interstitial hydrogen in an a-HfO2 stack contacted on both sides by TiN(001) electrodes, with an O excess of 5.2 nm⁻², in the electrode, 3.2 Å from interface 1, 8.6×10¹³ cm⁻² by DFT-HSE06 (remark: one site in one model; not checked against measurements) -> ΔE_f at the gate-electrode Fermi level, H2 molecules as reference 2.33 eV